Calculated properties

With BEEF-vdW, we obtain for the (001) surface of CaSe2O5 (space group C2/c) (10.7 Å film) an ionization potential (IP) of 6.79 eV.
With HSE06, we obtain for thortveitite-type cobalt pyroarsenate (110) (9.9 Å thick film) (remark: doubtful: the cells may differ in a second way, such as a distortion that only some of them made, so their differences needn't come from the stated change) an ionization potential (IP) of 7.95 eV.
Calculations on Li2PbGeSe4 (100) (space group I-42m) (10.3 Å thick film) with HSE06 yield an ionization potential (IP) of 6.38 eV.
With optPBE-vdW, we obtain for the (010) surface of BaO6Br2 (space group C2/c) (8.1 Å film) an ionization potential (IP) of 7.30 eV.
Calculations on strontium nickelate (10-10) (space group P63mc) (13.9 Å thick film) with r2SCAN+rVV10 yield an ionization potential (IP) of 4.49 eV.
Calculations on a thin film exposing the (100) face of TlHBr2 (slab thickness of about 7 Å, indexed in the ordered cell, Br atoms nearest the surface replaced with I) with r2SCAN yield an ionization potential (IP) of 6.06 eV.
With PBEsol, we obtain for a neutral calcium-site vacancy (V_Ca) in a sheet of Ca2MnBr6 (27-atom supercell) an ionization potential (IP) of 6.33 eV.
Calculations on a nanosheet of ordered In0.5Al0.5Cl3 (space group C2) (3L) with PBEsol+D3 yield an ionization potential (IP) of 7.69 eV.